First-principles data

- Hf₄Ni₇Ge₆ (Im3̄m, #229), +3% biaxial strain in the (001) plane: LDA density of states within about 0.4 eV of the Fermi level 0.720 states/eV per atom
- ordered WGe₀.₅Si₁.₅ (I4₁md, #109): r2SCAN (remark: doubtful) density of states within about 0.4 eV of the Fermi level 0.121 states/eV per atom
- HfNi₆Ge₃Si₃ (P6̄m2, #187), -2.25% biaxial strain in the (0001) plane: PW91 density of states within about 0.4 eV of the Fermi level 0.570 states/eV per atom
- Fe₅Pt₂Ni₄Ag (Pmm2, #25), +2.25% shear strain between [010] and [001]: TPSS density of states within about 0.4 eV of the Fermi level 0.770 states/eV per atom, spin polarisation near the Fermi level -49.51 %, largest spin moment on one atom 2.848 μB
- Pt₂HgTe₃ (P3̄m1, #164), -3% biaxial strain in the (0001) plane, other dimensions held: r2SCAN density of states within about 0.4 eV of the Fermi level 0.212 states/eV per atom, energy relative to the unstrained cell 22.34 meV/atom, mean in-plane stress, positive in tension -4.981 GPa
- ZrMo₅N₆ (C2/m, #12): r2SCAN density of states within about 0.4 eV of the Fermi level 0.378 states/eV per atom
- NbNi₉Al₂ (P4/mmm, #123), +1.5% uniaxial strain along [100]: WC (remark: doubtful) density of states within about 0.4 eV of the Fermi level 0.505 states/eV per atom
- PbGe2SnTe5 (P3m1), P3m1 order with 10% unlike pairs: MS2 density of states within about 0.4 eV of the Fermi level 0.511 states/eV per atom
- RbZrFeAs₂ (I4̄m2, #119), spins alternating (001) planes: LDA density of states within about 0.4 eV of the Fermi level 0.643 states/eV per atom, largest spin moment on one atom 2.666 μB
- TaNb₂W₃ (P1, #1): r2SCAN density of states within about 0.4 eV of the Fermi level 0.685 states/eV per atom, energy relative to the Amm2 order -3.913 meV/atom
- Ti3NbO8 (P2/m), -3% biaxial strain in the (100) plane: r²SCAN+SOC (remark: doubtful) density of states within about 0.4 eV of the Fermi level 0.265 states/eV per atom
- NbW₂MoS₈ (P3m1, #156), +1.6% biaxial strain in the (0001) plane: LDA (remark: doubtful) density of states within about 0.4 eV of the Fermi level 0.190 states/eV per atom
- Pd₂PSb₂I (P2₁, #4), on the lattice of Pd2PSb2Br: PBEsol density of states within about 0.4 eV of the Fermi level 0.387 states/eV per atom
- Hf₂ZrTaO₈ (Pmm2, #25): revTPSS (remark: doubtful) density of states within about 0.4 eV of the Fermi level 0.286 states/eV per atom
- Al₂NP (P3m1, #156): r2SCAN density of states within about 0.4 eV of the Fermi level 0.136 states/eV per atom
- RuVO₄ (P2₁/c, #14): PBE density of states within about 0.4 eV of the Fermi level 0.806 states/eV per atom
- Mn₃Co₂NiPb₆ (Cmmm, #65): PBEsol (remark: doubtful: the average over energy may be far from the value at the Fermi level itself, and can even change the other way) density of states within about 0.4 eV of the Fermi level 0.736 states/eV per atom
- ZrMoN₂ (C2/m, #12), +1.6% biaxial strain in the (001) plane: LDA (remark: doubtful: the average over energy may be far from the value at the Fermi level itself, and can even change the other way) density of states within about 0.4 eV of the Fermi level 0.389 states/eV per atom
- HfNbSi₂O₈ (P2, #3), -3.6% uniaxial strain along [100], other dimensions held: PBEsol (remark: doubtful: the average over energy may be far from the value at the Fermi level itself, and can even change the other way) density of states within about 0.4 eV of the Fermi level 0.304 states/eV per atom
- W₂Ta₂Ge₃Si₅ (Pm, #6): SCAN density of states within about 0.4 eV of the Fermi level 0.243 states/eV per atom
- Ge₈Si₇C (Cm, #8), -0.8% uniaxial strain along [001]: r2SCAN density of states within about 0.4 eV of the Fermi level 0.065 states/eV per atom
- Pb₃C₂Ge (P3m1, #156), at 1 GPa: LDA density of states within about 0.4 eV of the Fermi level 0.241 states/eV per atom
- Hf₂Ti₃VN₆ (Cm, #8), +1.5% uniaxial strain along [001], other dimensions held: PBEsol density of states within about 0.4 eV of the Fermi level 0.409 states/eV per atom, energy relative to the unstrained cell 3.439 meV/atom, uniaxial stress, positive in tension 7.291 GPa
- NbW₃S₈ (Cm, #8), -3% uniaxial strain along [010]: GFN1-xTB (tight binding) density of states within about 0.4 eV of the Fermi level 0.530 states/eV per atom, energy relative to the unstrained cell 8.378 meV/atom, uniaxial stress, positive in tension -5.636 GPa
- SnSTe (P6̄m2, #187): rVV10 density of states within about 0.4 eV of the Fermi level 0.640 states/eV per atom
- TaNb₂P₃ (Cm, #8), Cm order with 50% unlike pairs: PBE density of states within about 0.4 eV of the Fermi level 0.235 states/eV per atom
- La₃In₄Cl (I4/mcm, #140), -4.5% biaxial strain in the (100) plane, other dimensions held: PBEsol density of states within about 0.4 eV of the Fermi level 0.415 states/eV per atom, energy relative to the unstrained cell 60.25 meV/atom, mean in-plane stress, positive in tension -8.796 GPa
- W3SnSe5Te3 (Pm), -1.5% uniaxial strain along [010]: PBE+D3(BJ) density of states within about 0.4 eV of the Fermi level 0.289 states/eV per atom, energy relative to the unstrained cell 1.951 meV/atom, uniaxial stress, positive in tension -1.948 GPa
- AuBi (P4/nmm, #129), on the lattice of InBi: PBE+D3(BJ) density of states within about 0.4 eV of the Fermi level 0.724 states/eV per atom, highest zone-centre vibration of the computed cell 84.97 cm⁻¹
- Ta₅WN₆ (Pmm2, #25): r2SCAN density of states within about 0.4 eV of the Fermi level 0.186 states/eV per atom
- TiTaWN₃ (Pm, #6), at 3 GPa: PBEsol density of states within about 0.4 eV of the Fermi level 0.208 states/eV per atom
- SrRuO₃ (Pnma, #62), +4.5% shear strain between [010] and [001]: PBEsol density of states within about 0.4 eV of the Fermi level 0.499 states/eV per atom, spin polarisation near the Fermi level -26.23 %, largest spin moment on one atom 1.018 μB, energy relative to the unstrained cell 5.346 meV/atom, shear stress 3.170 GPa; vs experimental value: unstrained SrRuO3 (perovskite, Pnma): ordered moment = 1.4 μB (for Ru, neutron diffraction)